Simulation summary

PET-OMat-S (machine-learned potential) run on In6Ga2Se3S5, two-dimensional (2D) nanosheet finished: enthalpy of formation = -0.55 eV/atom